DFT results

Within SevenNet-0 (machine-learned potential), a (110)-oriented Be3 O4 Zn1 surface (#38) (thickness t = 5.1 Å) is found to have a γ_surf of 1.0 J/m².